- Li7TaO6 in R3, +2.25% shear strain between [0001] and [11-20]: DFT-HSE06 strong-absorption onset (α = 10 μm⁻¹) 6.434 eV, 589 nm reflectivity 7.823 %, refractive index at 589 nm 1.777, extinction coefficient k at 589 nm 0.000, refractive index at 193 nm 2.592, extinction coefficient k at 193 nm 0.125
- Ta9Ir in C2/m, -1% uniaxial strain along [010]: N12 calculated band gap 0.00 eV